Computed values

When HgNSr2 (P-3m1) is calculated with r2SCAN+rVV10, for the best-conducting or the mean polarisation (remark: above a zero of ε1 at 2.31 eV that is too damped to count), the first plasmon energy Ep (best-conducting or mean polarisation) is 10.32 eV.